DFT results

- K2WReO6 [Fm-3m]: r2SCAN+U mass per unit volume 7.52 g cm⁻³, E_hull (compound itself excluded from the hull) 39 meV atom⁻¹, DOS(EF) 0.09 per eV per atom
- CuGaGeS4 [I-4]: r2SCAN mass per unit volume 3.93 g cm⁻³, E_hull (compound itself excluded from the hull) 2 meV atom⁻¹, cohesive energy of the solid 3.78 eV/atom [experiment: CuGaGeS4 (tetragonal): density = 3.88 g/cm³ (calculated from lattice parameters, X-ray)]
- LuPaO4 [P4/mmm]: r2SCAN mass per unit volume 10.34 g cm⁻³, cohesive energy of the solid 7.62 eV/atom
- rhombohedral vanadium aluminum boride (V₂AlB₆) [R3̄m]: PBE mass per unit volume 4.46 g cm⁻³, E_hull (compound itself excluded from the hull) 23 meV atom⁻¹, cohesive energy of the solid 6.23 eV/atom, DOS(EF) 0.38 per eV per atom
- rhombohedral Lu₄O₅I₂ [R3̄m]: r2SCAN mass per unit volume 8.69 g cm⁻³, cohesive energy of the solid 6.33 eV/atom
- elpasolite Cs₂KAlF₆ [Fm3̄m]: r2SCAN mass per unit volume 4.25 g cm⁻³, E_hull (compound itself excluded from the hull) -34 meV atom⁻¹, cohesive energy of the solid 4.57 eV/atom
- rhombohedral zirconium beryllium arsenide (Zr₃Be₄As) [R3̄m]: r2SCAN+rVV10 mass per unit volume 5.29 g cm⁻³, cohesive energy of the solid 5.09 eV/atom, DOS(EF) 0.334 per eV per atom
- tetragonal Ni₂CoGa intermetallic [P4/mmm]: r2SCAN mass per unit volume 9.02 g cm⁻³, cohesive energy of the solid 4.40 eV/atom, DOS(EF) 0.586 per eV per atom
- triclinic silver cadmium molybdenum fluoride (AgCdMo₂F₁₆) [P1̄]: r2SCAN+U mass per unit volume 3.74 g cm⁻³
- tetragonal calcium copper oxide (CaCu₂O₄) [I4₁/a]: r2SCAN mass per unit volume 5.02 g cm⁻³, E_hull (compound itself excluded from the hull) -76 meV atom⁻¹, cohesive energy of the solid 4.54 eV/atom
- BaNb4O6 [P4/mmm]: r2SCAN mass per unit volume 6.96 g cm⁻³, E_hull (compound itself excluded from the hull) -3 meV atom⁻¹, cohesive energy of the solid 6.74 eV/atom, DOS(EF) 0.21 per eV per atom
- tetragonal SrBePH [P4/nmm]: r2SCAN mass per unit volume 3.34 g cm⁻³, E_hull (compound itself excluded from the hull) 65 meV atom⁻¹, cohesive energy of the solid 3.63 eV/atom
- tetragonal lithium neodymium carbide (Li₇NdC₂) [P4/mmm]: optB88-vdW mass per unit volume 1.83 g cm⁻³, DOS(EF) 0.53 per eV per atom
- tetragonal lead nickel fluoride (PbNi₂F₆) [P4₂/mnm]: r2SCAN+U mass per unit volume 5.95 g cm⁻³, E_hull (compound itself excluded from the hull) 56 meV atom⁻¹
- Ba3SnSe3Cl2 [P63/mcm]: r2SCAN+rVV10 mass per unit volume 5.27 g cm⁻³, E_hull (compound itself excluded from the hull) 63 meV atom⁻¹, cohesive energy of the solid 4.45 eV/atom
- Ba2Rh9In7 [P6mm], no spin: r2SCAN mass per unit volume 8.86 g cm⁻³, cohesive energy of the solid 4.31 eV/atom, DOS(EF) 0.412 per eV per atom